DFT (r2SCAN) predicts that GaAl7N8 [Cm, #8] (remark: signs depend on the cell's orientation) has a piezoelectric coefficient d31 of 0.0 pC/N, a piezoelectric coefficient d32 of 0.0 pC/N, a piezoelectric coefficient d33 of 0.0 pC/N and a piezoelectric coefficient d35 of 2.6 pC/N.
DFT (r2SCAN) predicts that Ca2La2MgTi3O12 [P1, #1] (remark: signs depend on the cell's orientation) has a piezoelectric coefficient d11 of 4.6 pC/N, a piezoelectric coefficient d12 of 18.2 pC/N, a piezoelectric coefficient d13 of -3.1 pC/N, a piezoelectric coefficient d14 of 13.5 pC/N, a piezoelectric coefficient d15 of -3.3 pC/N and a piezoelectric coefficient d16 of 6.3 pC/N.